{"compound": "rutile GeO2", "system": "Cu-for-Ge substitution (Cu_Ge), charge -2, spin 1/2, about C2h symmetry, nucleus: Ge with 6 O at 1.79 to 1.93 Å, 3.44 Å from the atom with the most spin, mean of 4 alike", "method": "DD-PBE0 on HSE06 geometries", "remark": "the isotropic part lacks core polarization", "isotropic ⁷³Ge hyperfine coupling a [MHz]": 0.91, "axial ⁷³Ge hyperfine coupling b (A∥ = a + 2b) [MHz]": -0.06}